compound & case & theory & remark & Hirshfeld charge on Mn [e] & net Hirshfeld charge on the C₅H₅ ligand [e] & CO ligand charge (Hirshfeld) [e] & q$_{Hirshfeld}$(PH3) [e] & spin population (Hirshfeld) of the manganese atom & Hirshfeld α − β electron population of the cyclopentadienyl ligand \\
\hline
gaseous MnCp(CO)(PH3) & name: carbonyl(cyclopentadienyl)(phosphine)manganese & ωB97X-D3(BJ) & a ground state's spin is unsure & 0.02 & -0.06 & -0.15 & 0.19 & 1.95 & 0.05 \\